Computed values

When the (10-10) surface of TaTiC2 (R-3m) (4.5 Å thick layer) is calculated with DFT-PBEsol, the electron work function is 4.36 eV.
When the (100) surface of InLi3 (I4/mmm) (6.3 Å thick layer) is calculated with DFT (r2SCAN), the electron work function is 3.31 eV.
When the (010) surface of SrPb (Cmcm) (18.3 Å film) is calculated with DFT-PBE, the electron work function is 2.29 eV.
We ran DFT-PBE on a slab cut parallel to the (001) plane of TiSi2 (t ≈ 8 Å, outermost Ti atoms replaced with Zr) and found that its electron work function is 3.50 eV.
We ran DFT-PBE on the (100) surface of LaNiBP (P4/nmm) (6.0 Å film) and found that its electron work function is 3.21 eV.
When the (11-20) surface of Al5Cu2Ni2Pt (P3m1) (6.0 Å thick layer) is calculated with DFT (LDA), the electron work function is 4.81 eV.
When the (100) surface of NiPdGe2 (Pmn21) (3.5 Å thick layer) is calculated with DFT (LDA), the electron work function is 5.04 eV.
We ran DFT-PBEsol on the (11-20) surface of Pb3SSe2 (P-3m1) (6.5 Å film) and found that its electron work function is 4.25 eV.